{"formula": "YIr2O6", "sg": "P-31m", "xc": "r2SCAN", "largest atom-resolved magnetic moment [μ_B]": 0.63, "μ_0M_s [T]": 0.00, "energetic preference for ferromagnetism over the lowest-lying alternative ordering [meV per magnetic atom]": -9}